Simulation summary

- aluminum fluoride AlF$_{3}$, fluorine recoil atom, α-AlF$_{3}$, CN = 2 (Al), 176 atoms, 0 K, knock-on along the Miller–Bravais direction [0.86 0.14 -1 0.32], 29° from the closest bond, miss distance 0.9 Å to the Al atom 1.6 Å in front, one MD run with 29.7 eV PKA energy: r2SCAN meta-GGA (remark: not checked against measurements) energy stored in the relaxed damage 5.49 eV
- BN, boron recoil atom, hexagonal BN structure, bonded to 3 N, 192-atom cell at 0 K, at r2SCAN+rVV10's lattice, kicked about 3° off [0001], 88° from pointing at a bonded neighbour, on a line that passes 0.2 Å from the N atom 3.2 Å ahead, one trajectory after a recoil of 39.1 eV: RPBE on r2SCAN geometries (remark: not checked against measurements) energy stored in the relaxed damage 8.89 eV